Computed values

hydrogen interstitial near the interface between orthorhombic Hf0.5Zr0.5O2(100) and amorphous SiO2, 6.2 Å into orthorhombic Hf0.5Zr0.5O2 from interface 2, bonded to 1 O in charge state +1 and to 1 Hf + 1 Zr in charge state -1 by hybrid DFT (HSE06) (remark: one site in one model; shallow levels aren't counted; its depth differs with its charge) -> stable charge state (EF at VBM of orthorhombic Hf0.5Zr0.5O2) 1 e, q_stable at EF = E_CBM of orthorhombic Hf0.5Zr0.5O2 -1 e